First-principles data

monoclinic HfO2 (P21/c), C–Sr defect pair (C(O)–Sr(Hf)), charge -1, spin 1/2, on the O site with 3 Hf at a mean 2.08 Å, about C1 symmetry, nucleus: Hf with 6 O at 2.02 to 2.29 Å and 1 C at 2.25 Å, 2.25 Å from the atom with the most spin
functional: r2SCAN on HSE06 geometries
N↑ − N↓ in the atom's Voronoi cell: 0.009 electrons

monoclinic O2Zr, S substitutional on O, charge +1, spin 1/2, on the O site with 3 Zr at a mean 2.09 Å, about C1 symmetry, nucleus: Zr with 6 O at 2.06 to 2.27 Å and 1 S at 2.45 Å, 2.45 Å from the atom with the most spin
functional: r2SCAN on HSE06 geometries
remark: this charge is never the stable one
N↑ − N↓ in the atom's Voronoi cell: 0.013 electrons

4H-SiC (P63mc), Pt on Si's site, 4H polytype, charge +1, spin 1/2, on the hexagonal site of Si, about Cs symmetry, nucleus: Si with 4 C at 1.87 to 1.88 Å, 3.14 Å from the atom with the most spin, mean of 2 alike
functional: HSE06 hybrid DFT
N↑ − N↓ in the atom's Voronoi cell: 0.021 electrons
s-orbital spin population in the atom's PAW sphere: 0.002 electrons
p-orbital spin population in the atom's PAW sphere: 0.002 electrons
Nd↑ − Nd↓ in the atom's PAW sphere: 0.006 electrons

HfO4Si (I41/amd), F–F defect pair (F(O)–F(O)), charge +1, spin 1/2, about C2 symmetry, nucleus: F with 1 Si at 1.79 Å and 2 Hf at 2.22 to 2.35 Å, part of the defect, 1.79 Å from the atom with the most spin, mean of 2 alike
functional: PBEsol on HSE06 geometries
remark: this charge is never the stable one
N↑ − N↓ in the atom's Voronoi cell: 0.111 electrons

N2OSi2 (Cmc21), F–F defect pair (F(O)–F(O)), charge -1, spin 1/2, about Cs symmetry, nucleus: Si with 1 O at 1.64 Å and 3 N at 1.72 to 1.73 Å, 3.03 Å from the atom with the most spin, mean of 2 alike
functional: r2SCAN on HSE06 geometries
remark: this charge is never the stable one
N↑ − N↓ in the atom's Voronoi cell: 0.010 electrons

diamond cubic Si (Fd-3m), Ti at an interstitial site, charge 0, spin 1, about C3v symmetry, nucleus: Si with 4 Si at 2.33 to 2.36 Å, 4.8 Å from the atom with the most spin, mean of 3 alike
functional: r2SCAN on HSE06 geometries
remark: the ground state is unsure
N↑ − N↓ in the atom's Voronoi cell: 0.008 electrons

alpha-Al2O3 (R-3c), Hf–Si defect pair (Hf(Al)–Si(Al)), charge -1, spin 1/2, about C3 symmetry, nucleus: Si with 3 O at 1.87 Å, part of the defect and with the most spin
functional: HSE06 hybrid DFT
remark: this charge is never the stable one
N↑ − N↓ in the atom's Voronoi cell: 0.484 electrons
s-orbital spin population in the atom's PAW sphere: 0.095 electrons
p-orbital spin population in the atom's PAW sphere: 0.159 electrons
Nd↑ − Nd↓ in the atom's PAW sphere: 0.014 electrons

HfO4Zr (Pc), Al–H defect pair (Al(Hf)–H(i)), polar orthorhombic phase, Hf and Zr in alternate (001) planes, charge -1, spin 1/2, about C1 symmetry, nucleus: Zr with 7 O at 2.06 to 2.48 Å, with the most spin
functional: r2SCAN on HSE06 geometries
remark: this charge is never the stable one
N↑ − N↓ in the atom's Voronoi cell: 0.442 electrons